First-principles data

According to transition-state theory on RPBE with r2SCAN+rVV10's prefactor, an isolated Mo adatom on Al(111) with 25% Si in the top layer (remark: not checked against measurements; the adatom is metastable, as it's lower once it enters or rearranges the surface; the added element's arrangement is assumed; the prefactor is assumed, and may be tenfold off; only a scale, as the barrier is under 3 kT) has a rate constant k<sub>ex</sub>(250 °C) per path for exchange with a surface atom of 1.2e+12 s⁻¹ and a rate constant k<sub>ex</sub>(400 °C) per path for exchange with a surface atom of 1.9e+12 s⁻¹. According to transition-state theory on PBEsol, a single W adatom on Cu(111) with Mn in a quarter of its top layer (remark: not checked against measurements; functionals disagree on its spin; the added element's arrangement is assumed; the prefactor is assumed, and may be tenfold off) has a rate constant k<sub>ex</sub>(25 °C) per path for exchange with a surface atom of 4.9e-13 s⁻¹, a rate constant k<sub>ex</sub>(100 °C) per path for exchange with a surface atom of 4.3e-08 s⁻¹, a rate constant k<sub>ex</sub>(250 °C) per path for exchange with a surface atom of 0.018 s⁻¹ and a rate constant k<sub>ex</sub>(400 °C) per path for exchange with a surface atom of 25 s⁻¹.